First-principles data

With transition-state theory on optB88-vdW//r2SCAN+rVV10, we obtain for tricarbonyl(trimethylenemethane)ruthenium adsorbed on a full inhibitor layer of HCOOH (bound by HCOOH → CHO2* + ½ H2; 5.6 per nm²), less one molecule per cell, on bare TiN(100) slab (1.78 nm² supercell) (remark: not checked against measurements; with estimated vibrations) an Arrhenius activation energy of molecular desorption at 250 °C of 1.10 eV, a log10[k_des,mol (s⁻¹)] at 150 °C of 6.2, a log10[k_des,mol (s⁻¹)] at 250 °C of 8.7 and a log10[k_des,mol (s⁻¹)] at 350 °C of 10.4.